Simulation summary

Formula, Symmetry, Theory, Remark, Result
CaSrIBr3, P21, "r2SCAN+rVV10, for one domain at 0 K", -, size of the longitudinal piezoelectric coefficient d along c 0.0 pC/N
AgYS2, I41md, r2SCAN, without LO-TO splitting, top optical phonon 297 cm⁻¹
Ca2HfTiO6, R3, HSE06, -, theoretical least direct gap 5.06 eV; theoretical band gap with spin-orbit coupling 4.98 eV
C15 Zn2Hf, Fd-3m, PBEsol, -, density 10.86 g/cm³; states at Fermi level 0.84 per eV per atom